{"compound": "adsorbed CHC on Al/Rh-terminated RhAl(110)", "method": "optB88-vdW//rev-vdW-DF2", "remark": "the same calculation in rev-vdW-DF2 missed its lab check", "energy of formation from CH4(g) and H2(g) [eV]": 3.10}
{"compound": "Ti substituting for Si at the coincidence interface of Si-terminated CoSi2(111) with β-Si3N4(0001)", "system": "one solute atom per 0.49 nm², matched at 4:1 surface cells, rotated by 0°, Si3N4 strained by -1.2% and -1.2%", "method": "DFT (PBEsol)", "remark": "the same calculation in r2SCAN missed its lab check; an idealized interface, with no sites tried inside the Si3N4; the fracture surfaces are metastable; includes a transfer of charge that parted faces wouldn't have", "Rice-Wang change in work of separation per solute atom, solute on the Si3N4 fracture surface (negative if embrittling) [eV]": 0.28}
{"compound": "bare (110) face of molybdenum", "system": "reaction MeSH → CH3S* + H* (by C-H scission; MeSH = methanethiol), 1.12 nm² periodic slab model", "method": "rev-vdW-DF2//r²SCAN+rVV10", "remark": "r2SCAN+rVV10 missed its lab check on barriers", "reaction barrier from the adsorbed state [eV]": 0.70, "ΔETS (vs. separated reactants) [eV]": -0.93}
{"compound": "amorphous SiO2 with 4.1 OH per nm²", "system": "O atom (bonded to C and Ti; one of 3 alike) of intact adsorbed Ti(OMe)4, coverage 0.69 per nm²", "method": "HSE06 ΔSCF on r²SCAN+rVV10 geometries", "remark": "not checked against measurements; one small patch, and a learned potential made the glass; the surface is metastable, as it has a lower form", "core-level O 1s binding-energy shift (relative to O bonded to C and Ti in gaseous Ti(OMe)4) [eV]": 0.26}
{"compound": "4H-SiC", "space_group": "P63mc", "system": "Mg incorporated on the C sublattice, 4H, C k site, neutral charge state, off-site Mg (interstitial–vacancy-like)", "method": "r2SCAN meta-GGA", "d(Mg–Si) for the 3rd closest Si neighboring Mg or its starting site [Å]": 2.28, "k_stretch(Mg–Si) for the 3rd closest Si to Mg among those adjacent to it or to its initial site [eV/Å²]": 11.6, "Mg–Si distance (4th nearest Si among the neighbors of Mg and of its original site) [Å]": 2.73, "Mg–Si stretching force constant for the 4th nearest Si among the neighbors of Mg and of its initial site [eV/Å²]": 2.6}
{"compound": "neutral loss of NH3 on electron ionization of gaseous Mo(CO)2(NH3) (products: Mo(CO)2⁺ + NH3 + 2 e⁻)", "method": "CCSD(T)//ωB97X-D3(BJ)", "remark": "not checked against measurements; some of this molecule's thresholds have a large triples correction; a ground state's spin is unsure", "minimum energy thermochemically required for the reaction at 0 K [eV]": 8.19}
{"compound": "isolated neutral V–Tl atom pair", "system": "lowest-energy state found, classical scattering from the repulsive branch, as a function of c.m. collision energy", "method": "scalar-relativistic LDA", "remark": "not checked against measurements", "transport cross section at 100 eV [Å²]": 4.73, "transport cross section at 300 eV [Å²]": 2.92, "transport cross section at 1000 eV [Å²]": 1.61, "transport cross section at 3000 eV [Å²]": 0.871}
{"compound": "ZrSiO4", "space_group": "I41/amd", "system": "vacancy of Zr, charge +1, spin 1/2, about C1 symmetry, nucleus: Zr with 8 O at 2.09 to 2.30 Å, 4.21 Å from the atom with the most spin", "method": "DD-PBE0 on HSE06 geometries", "remark": "the state is in doubt", "quadrupolar coupling constant of ⁹¹Zr [MHz]": -27.0, "site spin magnetisation (Voronoi-cell integration) [electrons]": 0.000}